Calculated properties

compound	symmetry	case	method	remark	top zone-centre optical mode [cm^-1]
boron antimonide (BSb)	-	freestanding sheet, biaxial in-plane strain ε = -1%	DFT (r2SCAN)	without LO-TO splitting	755
tetragonal Zr2CN	#123	+2.25% [100] uniaxial strain	PET-MAD-S 1.6 (machine-learned potential)	without LO-TO splitting	486
tetragonal WTi2N3	#139	-	PET-OMAD-S (machine-learned potential)	without LO-TO splitting	599
Pb3ZnS4	R-3m	-	MACE-MPA-0 (machine-learned potential)	without LO-TO splitting	265
trigonal Ga3Sc2AlN6	#156	-	PET-MAD-S 1.6 (machine-learned potential)	without LO-TO splitting	742
α-magnesium antimonide	-	-	SevenNet-0+D3(BJ) (machine-learned potential)	without LO-TO splitting	222
θ-Ga2Cu	#123	(001)-plane biaxial strain: -2.25%, cell clamped out of plane	vdW-DF-cx	without LO-TO splitting	260
SnC3O8	C2	-	SevenNet-0 (machine-learned potential)	without LO-TO splitting	1157
tetragonal ordered In0.25Ga0.25Al0.5P	#111	-	DFT (PBE)	without LO-TO splitting	410
δ-WN	P-6m2	+3.6% uniaxial strain along [1-100]	PET-MAD-S 1.6 (machine-learned potential)	without LO-TO splitting	446
cubic MgCe	#221	under uniaxial strain of +2.4% in the [001] direction, other dimensions fixed	PET-OMat-S (machine-learned potential)	without LO-TO splitting	210
rhombohedral ordered Sn0.2Si0.8	#160	-	GFN1-xTB (tight binding)	without LO-TO splitting	466